DFT results

compound & case & theory & remark & interfacial O–Pt contact density (O in the film, Pt in the electrode) [per nm²] & minimum d(O–Pt) across the interface (film O, electrode Pt) [Å] & average O(film)–Pt(electrode) bond length [Å] & interfacial Hf–Pt contact density (Hf in the film, Pt in the electrode) [per nm²] & minimum d(Hf–Pt) across the interface (film Hf, electrode Pt) [Å] & average Hf(film)–Pt(electrode) bond length [Å] \\
\hline
MFM capacitor at V = 0 (film: Pca21 Hf0.5Zr0.5O2 (001), both electrodes: W (110)) & 8 cation planes thick, ordered alloy, bcc W strained to fit the film, abrupt single-domain model, polarization counted from cubic fluorite, with Pt in place of the metal of the electrode's first plane at its top interface, polarized away from the top interface, at the interface that the polarization points away from & r2SCAN+rVV10 & not checked against measurements; an electrode reconstructed & 7.6 & 2.05 & 2.10 & 7.6 & 3.25 & 3.54 \\
polar orthorhombic Hf0.5Zr0.5O2(111) thin film (space group Pca2_1) with platinum (111) top and bottom electrodes shorted together & 6 cation planes thick, ordered alloy, fcc Pt strained to fit the film, abrupt single-domain model, polarization counted from cubic fluorite, with Nb in place of all the outermost cations and 1/2 O added for each outermost cation at its top interface, polarized away from the top interface, at the interface that the polarization points toward & r2SCAN+rVV10 & not checked against measurements; an electrode reconstructed & 4.4 & 2.08 & 2.08 & 15.5 & 2.84 & 3.33 \\